Q: What does B2GP-PLYP-D3(BJ)//ωB97X-D3(BJ) give for the gas-phase dissociative electron attachment e⁻ + SbH2(OSiMe3) → SbH2⁻ + OSiMe3 (remark: not checked against measurements)?
A: The thermodynamic energy threshold E_thr at 0 K is 2.25 eV.

Task: estimate the PBE0-D3(BJ)//ωB97X-D3(BJ) result for the gas-phase dissociative electron attachment e⁻ + AsMe2(NHtBu) → AsMe(NHtBu) + CH3⁻ (remark: not checked against measurements).
Answer: thermodynamic energy threshold E_thr at 0 K 2.61 eV

Task: estimate the B2GP-PLYP-D3(BJ)//ωB97X-D3(BJ) result for the gas-phase dissociative ionization e⁻ + WO2(NEt2)2 → WO(NEt2)2 + O⁺ + 2 e⁻ (remark: not checked against measurements).
Answer: thermodynamic energy threshold E_thr at 0 K 20.98 eV

Task: estimate the r2SCAN-D4//ωB97X-D3(BJ) result for the gas-phase dissociative electron attachment e⁻ + LaCl3(NMe3) → LaCl2(NMe3) + Cl⁻ (remark: not checked against measurements).
Answer: thermodynamic energy threshold E_thr at 0 K 2.02 eV

Q: What does PBE0-D3(BJ)//ωB97X-D3(BJ) give for the gas-phase dissociative ionization e⁻ + YH(OiPr)2 → Y(OiPr)2 + H⁺ + 2 e⁻ (remark: not checked against measurements)?
A: The thermodynamic energy threshold E_thr at 0 K is 16.37 eV.

Q: What does ωB97M-V//ωB97X-D3(BJ) give for the gas-phase dissociative ionization e⁻ + WCl5(OSiMe3) → WCl4(OSiMe3) + Cl⁺ + 2 e⁻ (remark: not checked against measurements)?
A: The thermodynamic energy threshold E_thr at 0 K is 14.96 eV.

Q: What does CCSD(T)//ωB97X-D3(BJ) give for the gas-phase dissociative ionization e⁻ + Ti(NMe2) → Ti + NMe2⁺ (rearranged) + 2 e⁻ (remark: not checked against measurements; a ground state's spin is unsure)?
A: The thermodynamic energy threshold E_thr at 0 K is 8.55 eV.

Q: What does r2SCAN-D4//ωB97X-D3(BJ) give for the gas-phase ion-pair formation e⁻ + AsMe2(NEt2) → AsMe2⁻ + NEt2⁺ (rearranged) + e⁻ (remark: not checked against measurements)?
A: The thermodynamic energy threshold E_thr at 0 K is 6.78 eV.

Task: estimate the r2SCAN-D4//ωB97X-D3(BJ) result for the gas-phase dissociative ionization e⁻ + SiF3(iPr-amd) → SiF2(iPr-amd) + F⁺ + 2 e⁻ (iPr-amd: N,N'-diisopropylacetamidinato) (remark: not checked against measurements).
Answer: thermodynamic energy threshold E_thr at 0 K 24.26 eV

Q: What does CCSD(T)//ωB97X-D3(BJ) give for the gas-phase ion-pair formation e⁻ + WClBr4 → WBr4⁺ + Cl⁻ + e⁻ (remark: not checked against measurements; some of this molecule's thresholds have a large triples correction)?
A: The thermodynamic energy threshold E_thr at 0 K is 6.92 eV.

Q: What does r2SCAN-D4//ωB97X-D3(BJ) give for the gas-phase ion-pair formation e⁻ + TiPh(OMe)3 → Ti(OMe)3⁺ + Ph⁻ + e⁻ (remark: not checked against measurements)?
A: The thermodynamic energy threshold E_thr at 0 K is 8.40 eV.

Task: estimate the B2GP-PLYP-D3(BJ)//ωB97X-D3(BJ) result for the gas-phase ion-pair formation e⁻ + SbMe2(NEtMe) → SbMe(NEtMe)⁺ + CH3⁻ + e⁻ (remark: not checked against measurements).
Answer: thermodynamic energy threshold E_thr at 0 K 8.63 eV

Q: What does ωB97M-V//ωB97X-D3(BJ) give for the gas-phase dissociative electron attachment e⁻ + SeCl(OSiMe3) → Se(OSiMe3) + Cl⁻ (remark: not checked against measurements)?
A: The thermodynamic energy threshold E_thr at 0 K is -0.95 eV.

Q: What does ωB97M-V//ωB97X-D3(BJ) give for the gas-phase dissociative electron attachment e⁻ + PMe2(NEtMe) → PMe2 + NEtMe⁻ (remark: not checked against measurements)?
A: The thermodynamic energy threshold E_thr at 0 K is 2.40 eV.

Q: What does B2GP-PLYP-D3(BJ)//ωB97X-D3(BJ) give for the gas-phase dissociative ionization e⁻ + Ti(NMe2)3(OSiH3) → Ti(NMe2)2(OSiH3)⁺ + NMe2 + 2 e⁻ (remark: not checked against measurements)?
A: The thermodynamic energy threshold E_thr at 0 K is 9.40 eV.

Task: estimate the ωB97M-V//ωB97X-D3(BJ) result for the gas-phase dissociative ionization e⁻ + Cu(acac)(py) → Cu(acac) + pyridine⁺ + 2 e⁻ (acac: acetylacetonato, py: pyridine) (remark: not checked against measurements).
Answer: thermodynamic energy threshold E_thr at 0 K 10.42 eV

Task: estimate the r2SCAN-D4//ωB97X-D3(BJ) result for the gas-phase dissociative electron attachment e⁻ + SbH2(NEt2) → SbH(NEt2)⁻ + H (remark: not checked against measurements).
Answer: thermodynamic energy threshold E_thr at 0 K 1.49 eV

Q: What does CCSD(T)//ωB97X-D3(BJ) give for the gas-phase dissociative ionization e⁻ + AsCl2(OtBu) → AsCl(OtBu) + Cl⁺ + 2 e⁻ (remark: not checked against measurements)?
A: The thermodynamic energy threshold E_thr at 0 K is 16.19 eV.

Task: estimate the r2SCAN-D4//ωB97X-D3(BJ) result for the gas-phase dissociative ionization e⁻ + PdF(hfac) → Pd(hfac) + F⁺ + 2 e⁻ (hfac: hexafluoroacetylacetonato) (remark: not checked against measurements).
Answer: thermodynamic energy threshold E_thr at 0 K 21.05 eV

Task: estimate the ωB97M-V//ωB97X-D3(BJ) result for the gas-phase dissociative electron attachment e⁻ + S(OH)(OtBu) → S(OH)⁻ + OtBu (remark: not checked against measurements).
Answer: thermodynamic energy threshold E_thr at 0 K 1.25 eV

Q: What does B2GP-PLYP-D3(BJ)//ωB97X-D3(BJ) give for the gas-phase dissociative ionization e⁻ + S(NMe2)2 → S(NMe2) + NMe2⁺ (rearranged) + 2 e⁻ (remark: not checked against measurements)?
A: The thermodynamic energy threshold E_thr at 0 K is 7.73 eV.

Task: estimate the PBE0-D3(BJ)//ωB97X-D3(BJ) result for the gas-phase ion-pair formation e⁻ + TiCl3(hfac) → TiCl2(hfac)⁺ + Cl⁻ + e⁻ (hfac: hexafluoroacetylacetonato) (remark: not checked against measurements).
Answer: thermodynamic energy threshold E_thr at 0 K 7.29 eV

Q: What does r2SCAN-D4//ωB97X-D3(BJ) give for the gas-phase ion-pair formation e⁻ + Hf(OMe)4(PMe3) → Hf(OMe)4⁻ + PMe3⁺ + e⁻ (remark: not checked against measurements)?
A: The thermodynamic energy threshold E_thr at 0 K is 8.63 eV.

Task: estimate the CCSD(T)//ωB97X-D3(BJ) result for the gas-phase dissociative ionization e⁻ + HNsBu2 → CH3CH2CHNHCH(CH3)CH2CH3 + CH3⁺ + 2 e⁻ (parent molecule: di-sec-butylamine).
Answer: thermodynamic energy threshold E_thr at 0 K 13.25 eV

Q: What does CCSD(T)//ωB97X-D3(BJ) give for the gas-phase dissociative ionization e⁻ + MgH(NiPr2) → Mg(NiPr2) + H⁺ + 2 e⁻ (remark: not checked against measurements)?
A: The thermodynamic energy threshold E_thr at 0 K is 16.63 eV.

Q: What does CCSD(T)//ωB97X-D3(BJ) give for the gas-phase dissociative electron attachment e⁻ + SiF3(OSiMe3) → SiF3 + OSiMe3⁻ (remark: not checked against measurements)?
A: The thermodynamic energy threshold E_thr at 0 K is 3.34 eV.

Task: estimate the PBE0-D3(BJ)//ωB97X-D3(BJ) result for the gas-phase dissociative ionization e⁻ + NbF4(OtBu) → NbF3(OtBu) + F⁺ + 2 e⁻ (remark: not checked against measurements).
Answer: thermodynamic energy threshold E_thr at 0 K 22.72 eV

Task: estimate the ωB97M-V//ωB97X-D3(BJ) result for the gas-phase dissociative electron attachment e⁻ + MgCp(vinyl) → Mg(vinyl) + Cp⁻ (remark: not checked against measurements).
Answer: thermodynamic energy threshold E_thr at 0 K 1.90 eV

Q: What does CCSD(T)//ωB97X-D3(BJ) give for the dissociative attachment Ge(OH)(CH3C(NCH3)2) + e⁻ → Ge(OH)⁻ + CH3C(NCH3)2 in the gas phase (Me-amd: N,N'-dimethylacetamidinato) (remark: not checked against measurements)?
A: The thermodynamic energy threshold E_thr at 0 K is 3.11 eV.

Task: estimate the CCSD(T)//ωB97X-D3(BJ) result for the gas-phase dissociative electron attachment e⁻ + BCl3(PMe3) → BCl3⁻ + PMe3 (remark: not checked against measurements).
Answer: thermodynamic energy threshold E_thr at 0 K 0.77 eV

Q: What does PBE0-D3(BJ)//ωB97X-D3(BJ) give for the gas-phase dissociative electron attachment e⁻ + BMe2(CH2SiMe3) → BMe2⁻ + CH2SiMe3 (remark: not checked against measurements)?
A: The thermodynamic energy threshold E_thr at 0 K is 4.49 eV.

Q: What does PBE0-D3(BJ)//ωB97X-D3(BJ) give for the gas-phase dissociative ionization e⁻ + Cu(nacnac)(CNMe) → Cu(CNMe)⁺ + nacnac + 2 e⁻ (CNMe: methyl isocyanide, nacnac: N,N'-dimethyl-2,4-pentanediiminato) (remark: not checked against measurements)?
A: The thermodynamic energy threshold E_thr at 0 K is 9.71 eV.